4H-SiC(0001) surface with one OH group bonded to each topmost Si, reaction O-H* + Hf(NMe2)4 → O-Hf(NMe2)3* + HNMe2 (with further changes of bonds; Hf(NMe2)4 = tetrakis(dimethylamido)hafnium), 0.98 nm² periodic slab model by r²SCAN+rVV10 (remark: not checked against measurements; includes a surface proton's move; on the hexagonally stacked one of this polytype's two terraces; other bonds change too) → ΔE, separated reactants → adsorbed products -1.41 eV, reaction energy from the separated reactants to the separated products -1.22 eV, energy cost of desorbing the volatile by-product 0.19 eV
oxygen vacancy with incorporated fluorine near the interface between amorphous HfO$_{2}$ and the amorphous InGa$_{3}$Zn$_{2}$O$_{8}$ beneath it, at a depth of 1.4 Å in amorphous InGa$_{3}$Zn$_{2}$O$_{8}$ from interface 1 by DFT (r2SCAN) (remark: one site in one model; includes a wider rearrangement of the stack; a lower structure may be missing; not checked against measurements) → E$_{b}$ (positive if bound) vs. interstitial F 5.4 Å into amorphous InGa$_{3}$Zn$_{2}$O$_{8}$, E$_{F}$ at the valence band maximum of amorphous InGa$_{3}$Zn$_{2}$O$_{8}$ -0.91 eV, E$_{b}$(F) referenced to F interstitial 5.4 Å inside a-InGa$_{3}$Zn$_{2}$O$_{8}$, bound > 0, E$_{F}$ = midgap of a-InGa$_{3}$Zn$_{2}$O$_{8}$ 0.53 eV, E$_{b}$ (positive if bound) vs. interstitial F 5.4 Å into amorphous InGa$_{3}$Zn$_{2}$O$_{8}$, E$_{F}$ at the conduction band minimum of amorphous InGa$_{3}$Zn$_{2}$O$_{8}$ 0.53 eV
Ni(CH3N(CH3)CHCH(CH3)O)(dmap) adsorbed on Si-terminated NiSi2(111), dmap: 1-dimethylamino-2-propoxide by r²SCAN+rVV10//rev-vdW-DF2 (remark: the same calculation in rev-vdW-DF2 missed its lab check) → formation energy with Ni(s), CH$_{4}$(g), H$_{2}$O(g), NH$_{3}$(g) and H$_{2}$(g) as reference species 7.70 eV
Pt(111)/w-Al$_{0.67}$Sc$_{0.33}$N(0001)/Pt(111) capacitor in short circuit, 8 cation planes thick, ordered alloy with zigzag chains of the rarer cation, fcc Pt strained to fit the film, abrupt single-domain model, with 1/3 N added for each outermost cation at its top interface, polarized toward the top interface, planes counted from the interface that the polarization points away from by r²SCAN+rVV10 (remark: not checked against measurements) → layer-averaged cation Bader charge (cation layer 1) 2.23 e, layer-averaged cation Bader charge (cation layer 2) 2.23 e, layer-averaged cation Bader charge (cation layer 3) 2.23 e, layer-averaged cation Bader charge (cation layer 4) 2.23 e, layer-averaged cation Bader charge (cation layer 5) 2.23 e, layer-averaged cation Bader charge (cation layer 6) 2.23 e
(2×1)-reconstructed Si(100) carrying one Cl on every dimer atom, etch step (*Ge)SiCl3 + *Ge-Cl → *Ge-*Ge + SiCl4(g) (SiCl4 leaving, with a neighbour's Cl; once the site has reacted with 2 Cl2; Ge in place of three of the site's Si neighbours), in-plane supercell area: 1.18 nm2 by r²SCAN+rVV10 (remark: includes the strain of a crowded layer) → r(Si-Cl) at the TS, bond formed 2.28 Å, Ge-Cl separation at the saddle point (bond broken in the reaction) 2.37 Å, Si-Ge separation at the saddle point (bond broken in the reaction) 3.30 Å, lower bound on the magnitude of the transition-state imaginary frequency 95 cm^-1
Ru (P6$_{3}$/mmc, hexagonal), (0001) cleavage through a layer of interstitial N, nitrogen sheet concentration 3.95/nm², equivalent to 1 in every 4 primitive planar cells, neutral supercell, split at an interlayer distance of 2.13 Å and then relaxed, N on the exposed face by DFT (r2SCAN) → N Bader charge -0.90 e, shortest N-Ru interatomic distance 1.924 Å, height h_N above the highest host surface atom 1.02 Å
polar Pca2₁ phase of Hf$_{0.5}$Zr$_{0.5}$O$_{2}$ with 3.12 cat.% Mg and compensating vacancies on 1.56% of O sites, (111) film with ε$_{xx}$ = ε$_{yy}$ = +2% in the film plane, one Zr$_{16}$Hf$_{15}$MgO$_{63}$ SQS supercell, homogeneous reversal, former spacer layers carrying the polarization afterwards and former polar layers acting as spacers by DFT-PBEsol (remark: not checked against measurements) → total energy change on polarization reversal with the dopant configuration frozen 12.4 meV per formula unit, ½ΔP on switching, c-axis component 45.7 μC cm⁻²
anatase-type TiO$_{2}$ with Sn occupying 4 of the Ti sites in 8 formula units, one SQS realization, zero-stress geometry, s.g. P2221, axes in the parent anatase setting with a ≤ b by DFT (LDA) (remark: the same calculation in PBEsol on the r2SCAN+rVV10 structure missed its lab check) → ion-clamped dielectric constant in the a direction 5.19, bb component of the electronic dielectric tensor 5.19, optical-frequency dielectric constant for E ∥ c 5.04